First-principles data

ωB97M-V/SMD//B3LYP-D4 predicts that aqueous-phase scission of the hafnium–oxygen bond in Hf(OH)3-OHf(OH)3 (a molecular model for HfO2) by the Cl⁻ ion (3 further explicit waters, etchant at 1 mol/L, a path on which the metal first binds the new group) (remark: this method missed its lab check; the metal has fewer neighbors than in many solids, so may react far more easily than its film; the metal may hold too few waters; ωB97M-V's barriers on metals are below measured ones; forms with a further bridge, which can be much lower, were left out) has a Gibbs energy barrier at 25 °C (largest rise from the reactants or any minimum reached first) of 64.1 kJ/mol and a log10 of the Eyring rate per bond in s⁻¹ (25 °C, 1 mol/L of etchant) of 1.6.

LC-ωPBE-D3(BJ)/SMD//B3LYP-D4 gives the aqueous InCl2(H2O)-PH2 + OH⁻ reaction (In–P cleavage, InP cluster model) (3 further explicit waters, etchant at 1 mol/L, hydrolysis) (remark: this method missed its lab check; the metal has fewer neighbors than in many solids, so may react far more easily than its film; the metal may hold too few waters; ωB97M-V's barriers on metals are below measured ones) a Gibbs energy barrier at 25 °C (largest rise from the reactants or any minimum reached first) of 90.9 kJ/mol and a log10 of the Eyring rate per bond in s⁻¹ (25 °C, 1 mol/L of etchant) of -3.1.

ωB97M-V/SMD//B3LYP-D4 gives the F⁻-assisted reaction SiH2(GeH3)-GeH3 + H2O (aq, Si-Ge cleavage, SiGe cluster model) (3 further explicit waters, etchant at 1 mol/L, an alternative to the lowest path found, associative path) (remark: this method missed its lab check; rough, as a constrained structure stands in for a saddle; ωB97M-V's barriers for Ge and SiGe are far above those from measured etch rates) a Gibbs energy barrier at 25 °C (largest rise from the reactants or any minimum reached first) of 89.4 kJ/mol.

LC-ωPBE-D3(BJ)/SMD//B3LYP-D4 gives the breaking of the Si–N linkage by the OH⁻ ion in water for hydrogen-rich nitride or polysilazane modeled as the SiH3-NHSiH3 cluster (3 further explicit waters, etchant at 1 mol/L, an alternative to the lowest path found, associative path) (remark: this method missed its lab check; the vibrations don't confirm a saddle; ωB97M-V's Si-N barriers are far below those from measured etch rates) a Gibbs energy barrier at 25 °C (largest rise from the reactants or any minimum reached first) of 51.6 kJ/mol.

ωB97M-V/SMD//B3LYP-D4 gives the aqueous cleavage of the B-N bond of B(OH)2-NHB(NH2)2 (a cluster model of boron nitride) by HF with H3O⁺ (3 further explicit waters, etchant at 1 mol/L, its parts already together, an alternative to the lowest path found, associative path) (remark: this method missed its lab check) a Gibbs energy barrier at 25 °C (largest rise from the reactants or any minimum reached first) of 51.9 kJ/mol.

ωB97M-V/SMD//B3LYP-D4 gives the aqueous Ti(OH)2F-OTi(OH)3 + HF2⁻ reaction (Ti–O cleavage, TiO2 cluster model) (3 further explicit waters, etchant at 1 mol/L, a path on which the metal first binds the new group) (remark: this method missed its lab check; the metal has fewer neighbors than in many solids, so may react far more easily than its film; the metal may hold too few waters; ωB97M-V's barriers on metals are below measured ones; forms with a further bridge, which can be much lower, were left out) a Gibbs energy barrier at 25 °C (largest rise from the reactants or any minimum reached first) of 62.3 kJ/mol and a log10 of the Eyring rate per bond in s⁻¹ (25 °C, 1 mol/L of etchant) of 1.9.

LC-ωPBE-D3(BJ)/SMD//B3LYP-D4 predicts that the aqueous cleavage of the Si-C bond of SiF-CH2 at a corner of the cage Si4(CH2)6, whose other corners bear H (a cluster model of SiC) by HF2⁻ (3 further explicit waters, etchant at 1 mol/L, associative path) (remark: this method missed its lab check) has a Gibbs energy barrier at 25 °C (largest rise from the reactants or any minimum reached first) of 177.6 kJ/mol and a log10 of the Eyring rate per bond in s⁻¹ (25 °C, 1 mol/L of etchant) of -18.3.

r²SCAN-D4/SMD//B3LYP-D4 gives the rupture of the Ge–N bond of Ge(OH)3-NHGe(OH)3 (a molecular model of the oxidised surface of germanium nitride) by the HF2⁻ anion in water (3 further explicit waters, etchant at 1 mol/L, associative path) (remark: this method missed its lab check) a Gibbs energy barrier at 25 °C (largest rise from the reactants or any minimum reached first) of 27.8 kJ/mol and a log10 of the Eyring rate per bond in s⁻¹ (25 °C, 1 mol/L of etchant) of 7.9.

PBE0-D3(BJ)/SMD//B3LYP-D4 gives the aqueous cleavage of the Al-N bond of [Al(OH)3-NH2]⁻ (a cluster model of AlN in an alkali) by water (3 further explicit waters, in pure water, hydrolysis) (remark: this method missed its lab check; the metal has fewer neighbors than in many solids, so may react far more easily than its film; the metal may hold too few waters; ωB97M-V's barriers on metals are below measured ones) a Gibbs energy barrier at 25 °C (largest rise from the reactants or any minimum reached first) of 5.4 kJ/mol and a log10 of the Eyring rate per bond in s⁻¹ (25 °C, in pure water) of 11.9.

ωB97M-V/C-PCM//B3LYP-D4 gives the aqueous reaction of HCl with Si(OH)3–NH2 (a molecular model of silicon nitride) to cleave the Si–N linkage (3 further explicit waters, etchant at 1 mol/L, its parts already together, an alternative to the lowest path found, direct path with no adduct) (remark: this method missed its lab check; ωB97M-V's Si-N barriers are far below those from measured etch rates) a Gibbs energy barrier at 25 °C (largest rise from the reactants or any minimum reached first) of 52.8 kJ/mol.

LC-ωPBE-D3(BJ)/SMD//B3LYP-D4 gives aqueous acid attack by H3O⁺ on cluster-modeled Al2O3 (Al(OH)2(H2O)-OAl(OH)2(H2O)) with hydrolytic Al-O bond rupture (3 further explicit waters, etchant at 1 mol/L, hydrolysis) (remark: this method missed its lab check; the metal has fewer neighbors than in many solids, so may react far more easily than its film; the metal may hold too few waters; ωB97M-V's barriers on metals are below measured ones; forms with a further bridge, which can be much lower, were left out) a Gibbs energy barrier at 25 °C (largest rise from the reactants or any minimum reached first) of 53.4 kJ/mol and a log10 of the Eyring rate per bond in s⁻¹ (25 °C, 1 mol/L of etchant) of 3.4.

r²SCAN-D4/SMD//B3LYP-D4 gives aqueous-phase scission of the titanium–oxygen bond in Ti(OH)3-OTi(OH)3 (a molecular model for TiO2) by NH3 (3 further explicit waters, etchant at 1 mol/L, a path on which the metal first binds the new group) (remark: this method missed its lab check; the metal has fewer neighbors than in many solids, so may react far more easily than its film; the metal may hold too few waters; ωB97M-V's barriers on metals are below measured ones; forms with a further bridge, which can be much lower, were left out) a Gibbs energy barrier at 25 °C (largest rise from the reactants or any minimum reached first) of 60.2 kJ/mol and a log10 of the Eyring rate per bond in s⁻¹ (25 °C, 1 mol/L of etchant) of 2.3.

r²SCAN-D4/SMD//B3LYP-D4 predicts that the aqueous cleavage of the Si-N bond of Si(NH2)2F-NHSiH3 (a cluster model of silicon nitride) by H2PO4⁻ (3 further explicit waters, etchant at 1 mol/L, associative path) (remark: this method missed its lab check; probably overstates the barrier, as another protonated group would leave first; rough, as its top isn't a saddle; ωB97M-V's Si-N barriers are far below those from measured etch rates) has a Gibbs energy barrier at 25 °C (largest rise from the reactants or any minimum reached first) of 49.0 kJ/mol and a log10 of the Eyring rate per bond in s⁻¹ (25 °C, 1 mol/L of etchant) of 4.2.

PBE0-D3(BJ)/SMD//B3LYP-D4 predicts that the aqueous cleavage of the Si-O bond of Si(OH)-O at a bridgehead of the cage Si(OSiH2O)3SiH (a cluster model of SiO2) by HF with H3O⁺ (3 further explicit waters, etchant at 1 mol/L, its parts already together, associative path) (remark: this method missed its lab check) has a Gibbs energy barrier at 25 °C (largest rise from the reactants or any minimum reached first) of 74.3 kJ/mol and a log10 of the Eyring rate per bond in s⁻¹ (25 °C, 1 mol/L of preassociated etchant) of -0.2.

DLPNO-CCSD(T)/CBS//B3LYP-D4 plus ωB97M-V/SMD solvation gives acid attack by H3O⁺ on the H-rich nitride or polysilazane model cluster SiH3-NHSiH3 in water with hydrolysis of the Si–N bond (3 further explicit waters, etchant at 1 mol/L, an alternative to the lowest path found, associative path) (remark: this method missed its lab check; rough, as a constrained structure stands in for a saddle; ωB97M-V's Si-N barriers are far below those from measured etch rates) a Gibbs energy barrier at 25 °C (largest rise from the reactants or any minimum reached first) of 36.1 kJ/mol.

ωB97M-V/SMD//B3LYP-D4 gives the aqueous cleavage of the Si-N bond of Si(NH2)2(OH)-NHSiH3 (a cluster model of silicon nitride) by two HF (3 further explicit waters, etchant at 1 mol/L, its parts already together, associative path) (remark: this method missed its lab check; probably overstates the barrier, as another protonated group would leave first; ωB97M-V's Si-N barriers are far below those from measured etch rates) a Gibbs energy barrier at 25 °C (largest rise from the reactants or any minimum reached first) of 50.9 kJ/mol and a log10 of the Eyring rate per bond in s⁻¹ (25 °C, 1 mol/L of preassociated etchant) of 3.9.